Simulation summary

## BaSrZn2O2S2 (space group Amm2), (010) surface, 9.6 Å film
DFT-PBEsol results
mean distance to the nearest neighbour: 2.188 Å
distance between the film's outermost nuclei: 8.309 Å
shortest distance between two atoms: 1.846 Å

## CaMnO3 (space group Pnma), (100) surface, 5.4 Å film
DFT-PBE results
remark: not the ground state
mean distance to the nearest neighbour: 1.902 Å
distance between the film's outermost nuclei: 4.605 Å
shortest distance between two atoms: 1.736 Å